Calculated properties

a regular Si atom (as a self-trapping site) near the interface of SiO2 on Si3N4 (distance to interface 1 = 5.4 Å, in a-Si3N4, N coordination number 4) was studied in HSE06 (remark: one site in one model; the glass itself may hold the carrier; the carrier is trapped on other atoms nearby; not converged with the cell's size; this method missed its lab check), where its -1/-2 CTL referenced to the VBM of amorphous Si3N4 equals 4.04 eV, its conduction band minimum of amorphous Si3N4 minus the (-1/-2) charge transition level equals 0.41 eV, its -1/-2 CTL referenced to the VBM of amorphous SiO2 equals 6.45 eV and its conduction band minimum of amorphous SiO2 minus the (-1/-2) charge transition level equals 1.02 eV.